First-principles data

PBEsol ΔSCF on r2SCAN+rVV10 geometries run on H-covered Si(100)-p(2×1) with all dimers doubly occupied (one H per dimer Si), surface Si atom (bonded to H and 3 Si, and to B of the adsorbate; 0.1 Å below the adsorbate-free surface's top heavy atom) beside intact adsorbed BH3, 0.85 nm⁻² coverage (remark: its lab check passed, but had no case like this) finished: EB(Si 2p3/2) (adsorbate-free surface E_vac = 0, calibrated to one experimental line) = 104.87 eV, Si 2p3/2 core-level shift with respect to the substrate line = 0.88 eV
PBEsol ΔSCF on r2SCAN+rVV10 geometries run on non-crystalline SiO₂ carrying 4.1 fluorine atoms per nm² of surface, surface Si atom (bonded to F and 2 O, and to C of the adsorbate; 1.5 Å below the adsorbate-free surface's top heavy atom) beside reacted AlMe3 (split into C2H6Al (on F and O) and CH3 (on Si)), 0.69 nm⁻² coverage (remark: its lab check passed, but had no case like this; one small patch, and a learned potential made the glass; the surface is metastable, as it has a lower form; other products may be lower) finished: EB(Si 2p3/2) (adsorbate-free surface E_vac = 0, calibrated to one experimental line) = 108.65 eV, Si 2p3/2 core-level shift with respect to the substrate line = -0.60 eV